Calculated properties

According to r2SCAN+U shifted to the HSE06 gap, barium manganese niobate (P$\bar{3}$m1, #164) has an onset of direct absorption at 1 per μm of 3.38 eV, a calculated onset above band gap of 0.54 eV, an onset of direct absorption at 10 per μm of 4.70 eV, a direct absorption at 589 nm of 0.00 per μm and an efficiency of an ideal solar cell 0.5 μm thick by direct absorption of 1.3 %.

According to r2SCAN+U shifted to the HSE06 gap, K2MnPO3F4 (P21/c) has an onset of direct absorption at 1 per μm of 4.88 eV, a calculated onset above band gap of 1.14 eV, an onset of direct absorption at 10 per μm of 5.00 eV, a direct absorption at 589 nm of 0.00 per μm and an efficiency of an ideal solar cell 0.5 μm thick by direct absorption of 0.0 %.